LiTa<sub>6</sub>O<sub>15</sub> (Pmc2<sub>1</sub>, No. 26) | r²SCAN | elastic constant (C44) 79.6 GPa | elastic constant (C55) 42.9 GPa | elastic constant (C66) 48.3 GPa
C<sub>10</sub>H<sub>10</sub>BrO<sub>5</sub>P (P-1, No. 2) | r2SCAN+rVV10 | elastic constant (C45) -6.1 GPa | elastic constant (C46) -1.7 GPa | elastic constant (C56) 3.4 GPa
NiIn<sub>2</sub>TiO<sub>6</sub> (R3, No. 146) | r2SCAN+U | elastic constant (C15) 3.9 GPa
Pt<sub>9</sub>CuAl<sub>2</sub> (P4/mmm, No. 123) | r²SCAN | elastic constant (C11) 324 GPa | elastic constant (C12) 209 GPa | elastic constant (C13) 205 GPa | elastic constant (C33) 329 GPa | elastic constant (C44) 109 GPa | elastic constant (C66) 110 GPa